Computed values

r²SCAN predicts that Ag5Na2F8 in C2/m, #12 has a calculated E_gap of 0.47 eV.